K3CeF8 [Pm-3m]; r2SCAN; dip position in the reflection spectrum: 530 nm; reflectance at the dip: 1 %
HfAgAu [I4mm]; r2SCAN; dip position in the reflection spectrum: 670 nm; reflectance at the dip: 46 %
Ba3Co4Si16 [I4/mmm]; r2SCAN; dip position in the reflection spectrum: 490 nm; reflectance at the dip: 49 %
SrCa<sub>3</sub>Au<sub>4</sub> [P4/mmm]; r2SCAN; dip position in the reflection spectrum: 500 nm; reflectance at the dip: 29 %
Sc<sub>3</sub>RhGaAl<sub>2</sub>Sn<sub>2</sub> [Amm2]; r2SCAN; dip position in the reflection spectrum: 570 nm; reflectance at the dip: 45 %
Sr<sub>2</sub>AuGe<sub>2</sub> [C2/m]; r2SCAN; dip position in the reflection spectrum: 610 nm; reflectance at the dip: 38 %
LaMgGe<sub>2</sub> [I4<sub>1</sub>/amd]; r2SCAN; dip position in the reflection spectrum: 420 nm; reflectance at the dip: 49 %
MgCu<sub>2</sub>Zn [Fm-3m]; r2SCAN; dip position in the reflection spectrum: 520 nm; reflectance at the dip: 34 %
BaCaPtSi3 [Fmmm]; r2SCAN; dip position in the reflection spectrum: 520 nm; reflectance at the dip: 36 %
Ag<sub>2</sub>CuGaSe<sub>4</sub> [I-4]; r2SCAN; dip position in the reflection spectrum: 580 nm; reflectance at the dip: 3 %
MgAu<sub>4</sub>Zn<sub>3</sub> [P4/mmm]; r2SCAN; dip position in the reflection spectrum: 560 nm; reflectance at the dip: 70 %
BaAl<sub>3</sub> [P6<sub>3</sub>/mmc]; r2SCAN; dip position in the reflection spectrum: 430 nm; reflectance at the dip: 53 %
MgNiP [P4/nmm]; r2SCAN; dip position in the reflection spectrum: 670 nm; reflectance at the dip: 21 %
MgTiRh<sub>2</sub> [Fm-3m]; r2SCAN; dip position in the reflection spectrum: 580 nm; reflectance at the dip: 41 %
MoFe<sub>2</sub>Ni [I-4m2]; r2SCAN; dip position in the reflection spectrum: 600 nm; reflectance at the dip: 57 %
La3Ga3Ge2 [Cmcm]; r2SCAN; dip position in the reflection spectrum: 540 nm; reflectance at the dip: 45 %
Ta<sub>2</sub>VRu<sub>5</sub> [Pbam]; r2SCAN; dip position in the reflection spectrum: 690 nm; reflectance at the dip: 56 %
YAgZn<sub>3</sub> [Cmcm]; r2SCAN; dip position in the reflection spectrum: 430 nm; reflectance at the dip: 38 %
NbCuZnGa [Pmmm]; r2SCAN; dip position in the reflection spectrum: 610 nm; reflectance at the dip: 39 %
La<sub>2</sub>BeSb<sub>4</sub> [P-4m2]; r²SCAN+rVV10; dip position in the reflection spectrum: 500 nm; reflectance at the dip: 41 %
AgTeSe<sub>2</sub> [I4mm]; r2SCAN; dip position in the reflection spectrum: 490 nm; reflectance at the dip: 69 %
Zr<sub>2</sub>As<sub>5</sub> [Cmcm]; r²SCAN+rVV10; dip position in the reflection spectrum: 720 nm; reflectance at the dip: 50 %
ScMgNi<sub>2</sub> [Fm-3m]; r2SCAN; dip position in the reflection spectrum: 530 nm; reflectance at the dip: 37 %
Ca2ScNi3As4 [P-4m2]; r2SCAN; dip position in the reflection spectrum: 460 nm; reflectance at the dip: 36 %
MgZn<sub>5</sub>Ga<sub>2</sub> [Immm]; r2SCAN; dip position in the reflection spectrum: 520 nm; reflectance at the dip: 70 %
BaCaAu<sub>2</sub>In<sub>2</sub> [P-3m1]; r2SCAN; dip position in the reflection spectrum: 650 nm; reflectance at the dip: 56 %
MgCuSn [P6<sub>3</sub>mc]; r2SCAN; dip position in the reflection spectrum: 680 nm; reflectance at the dip: 42 %
Sr<sub>2</sub>Pt<sub>4</sub>InAs<sub>3</sub> [P-4m2]; r2SCAN; dip position in the reflection spectrum: 420 nm; reflectance at the dip: 32 %
Sr<sub>3</sub>Ga<sub>4</sub>Ge<sub>2</sub> [C2/m]; r2SCAN; dip position in the reflection spectrum: 430 nm; reflectance at the dip: 43 %
Mn4Al13Si4 [F-43m]; r2SCAN; dip position in the reflection spectrum: 620 nm; reflectance at the dip: 52 %
YSc<sub>3</sub>C<sub>2</sub>Te<sub>2</sub> [P3m1]; r2SCAN; dip position in the reflection spectrum: 460 nm; reflectance at the dip: 30 %
BaSr<sub>5</sub>Ag<sub>6</sub> [Cmmm]; r2SCAN; dip position in the reflection spectrum: 700 nm; reflectance at the dip: 33 %